DFT results

compound; system; theory; remark; result
β-Si3N4(0001) with mixed NH2 (6.0 per nm²) and NH (6.0 per nm²) termination; reaction N-H* + Sb(OEt)3 → N-Sb(OEt)2* + EtOH (first ligand exchange), in-plane supercell area 1.50 nm²; r2SCAN+rVV10; this method missed its lab check on barriers; "activation barrier relative to the adsorbed state 0.84 eV; saddle-point energy relative to the separated reactants -0.17 eV; activation energy of the reverse reaction starting from the adsorbed products 0.70 eV; energetic span δE, max(E_j − E_i) with state j after state i, desorption included 0.84 eV"
otherwise H-terminated Si(001)-(2×1); "reaction Ga(CH3)2* + H* → GaCH3* + CH4(g) (elimination from an adsorbed fragment; the group's CH3 leaves with the other site's H, and its Ga atom bonds to that site) at the two atoms of one dimer (Si-Ga(CH3)2 and Si-H), A_cell = 2.36 nm²"; RPBE//r2SCAN+rVV10; not checked against measurements; "energy barrier 1.99 eV; E_a,rev (from adsorbed products) 1.35 eV"
H-terminated Ge(111) (one H per surface Ge atom); etch step (*Ge)SiH2(OH) + HF(g) → *GeH + SiH2F(OH)(g) (HF breaking the last Si-Ge back bond), A_cell = 1.25 nm²; RPBE//r2SCAN+rVV10; r2SCAN+rVV10 missed its lab check on barriers; "activation barrier relative to the adsorbed reactants 1.57 eV; relative TS energy (separated reactants = 0) 1.38 eV; reverse barrier height measured from the adsorbed product state 2.40 eV"
α-cristobalite SiO2(101) surface with a single-silanol density of 4.9 nm⁻²; "reaction O-VCl3* + H2O + H2O → O-VCl2(OH)* + HCl + H2O (co-reactant's ligand exchange; following O-H* + VCl4 → O-VCl3* + HCl; the grafted V is bonded to one O and one OH of the surface), in-plane supercell area 1.63 nm²"; rev-vdW-DF2//r2SCAN+rVV10; r2SCAN+rVV10 missed its lab check on barriers; "activation barrier relative to the adsorbed state 0.78 eV; saddle-point energy relative to the separated reactants -0.69 eV; activation energy of the reverse reaction starting from the adsorbed products 0.02 eV; energetic span δE, max(E_j − E_i) with state j after state i, desorption included 1.50 eV"
a-Si2N2O with coverages of 1.7 nm⁻² for NH2, 3.4 nm⁻² for OH and 3.4 nm⁻² for NH; etch step (*N)(*O)2SiF + HCl(g) → (*N)(*O)SiClF + *OH (HCl breaking the Si-O back bond), Si centre, starting bond lengths Si–F 1.59 Å, Si–O 1.62 Å, Si–O 1.62 Å, Si–N 1.70 Å, 1.62 Å bond cleaved, surface area per cell 1.18 nm²; RPBE//r2SCAN+rVV10; "r2SCAN+rVV10 missed its lab check on barriers; a proton is already shared or passed in the adsorbed state; its edge-sharing tetrahedra may be unusually reactive; one patch of a glass that a learned potential made; one site of one small amorphous model; the surface is metastable, as it has a lower form"; activation barrier relative to the adsorbed reactants 1.59 eV
Ge(110) with H termination away from the reaction site; reaction CH3* + H* → CH4(g) (recombinative desorption) at two top atoms that face each other across a trough (Ge-CH3 and Sn-H), in-plane supercell area 1.36 nm²; HSE06-D3(BJ)//r2SCAN+rVV10; r2SCAN+rVV10 missed its lab check on barriers; "activation energy from the start of the reaction path 2.24 eV; activation energy of the reverse reaction starting from the adsorbed products 1.36 eV"
hydrogen-passivated Si0.5Ge0.5(100)-2×1 surface with a single H bonded to every dimer atom; etch step (*Ge)(*Si)(*SiH)GeF + HF(g) → (*Si)(*SiH)GeF2 + *GeH (HF breaking the Ge-Ge back bond), Ge site, starting neighbours F 1.77 Å, Si 2.40 Å, Si 2.47 Å, Ge 2.44 Å, the 2.44 Å bond breaks, 1.22 nm² surface cell; rev-vdW-DF2//r2SCAN+rVV10; "r2SCAN+rVV10 missed its lab check on barriers; one random arrangement of the alloy"; "activation barrier relative to the adsorbed reactants 1.69 eV; relative TS energy (separated reactants = 0) 1.19 eV; reverse barrier 0.99 eV"
hydroxylated α-Al2O3(0001), with 5.1 terminal OH and 5.1 bridging OH per nm²; reaction O-H* + SiH2Cl2 → O-SiH2Cl* + HCl (first ligand exchange), 1.37 nm² cell; HSE06-D3(BJ)//r2SCAN+rVV10; "r2SCAN+rVV10 missed its lab check on barriers; the saddle covers only part of the step"; "activation barrier from the start of the path 0.20 eV; relative energy of the TS (separated reactants = 0) -0.34 eV; ΔE‡_rev (from an intermediate) 0.45 eV; overall barrier height including desorption, max(E_j − E_i) over all states i and later states j 0.20 eV"
clean GaN(0001)-2×2 with Ga adatoms; "reaction AsH3(g) → AsH2* + H* (dissociative adsorption; AsH2 goes to the Ga rest atom and H to the Ga adatom) at an adatom and the nearest rest atom (bare Ga and bare Ga), 1.05 nm² cell"; HSE06-D3(BJ)//r2SCAN+rVV10; r2SCAN+rVV10 missed its lab check on barriers; "activation barrier relative to the adsorbed state 0.60 eV; saddle-point energy relative to the separated reactants -0.69 eV; reverse barrier 1.34 eV"